Computed values

- SrBi₂NiSe₅ (space group P2₁/c): r²SCAN magnetic moment 0.00 μB/atom
- NiFe₂SiO₆ (space group Cmme): r2SCAN+U magnetic moment 0.00 μB/atom
- SrCr3Si (space group Pmma): r²SCAN magnetic moment 0.00 μB/atom
- Sr₂FeCrO₅ (space group P6̄m2): r2SCAN+U magnetic moment 0.00 μB/atom
- EuTiCr₃As₅ (space group P6₃/mmc): r²SCAN magnetic moment 0.00 μB/atom
- Cs4Rb4AuTl6In5 (space group R-3): r2SCAN+rVV10 magnetic moment 0.00 μB/atom
- B2 MnNi (space group Pm-3m): r²SCAN magnetic moment 2.40 μB/atom
- Mg2CoSe3 (space group Pmm2): r2SCAN+rVV10 magnetic moment 0.00 μB/atom
- BeTe₄SeO₁₀F₄ (space group Pm): HSE06+D3 magnetic moment 0.00 μB/atom
- PbZr₃O₂ (space group Pc): r2SCAN+rVV10 magnetic moment 0.03 μB/atom
- KF (space group Fm-3m): r2SCAN0 magnetic moment 0.00 μB/atom
- In₄B (space group Cmmm): r²SCAN magnetic moment 0.00 μB/atom